DFT results

| crystal | theory | remark | thermochemical threshold at 0 K [eV] |
|---|---|---|---|
| gas-phase dissociative attachment (e + Nb(CF3)Cl4 → CF3⁻ + NbCl4) | r²SCAN-D4//ωB97X-D3(BJ) | not checked against measurements | 0.02 |